Computed values

compound & case & method & remark & Ga 2p XPS binding energy shift vs. the mean over Ga atoms in the defect-free film [eV] \\
\hline
InGaZnO4 in the amorphous phase & Ga atom (with a share of the trapped electrons; neighbours O at 1.89, 1.89 and 1.91 Å; nearest metal Zn at 2.40 Å; 2.42 Å from the defect) at an O vacancy holding one H (charge -1; as H on metal; the missing O was bonded to 2 Ga and 2 Zn; nearest metals Zn at 2.0 Å, Ga at 2.0 Å, Zn at 2.0 Å, Ga at 2.4 Å and Zn at 3.3 Å) & HSE06 ΔSCF on r²SCAN geometries & not checked against measurements; a learned potential made the glass; metals trap two of the electrons, and in HSE06 such forms are almost never as stable as charge +1; without the cell's charged background, about 0.2 eV higher per unit of positive charge & -0.59 \\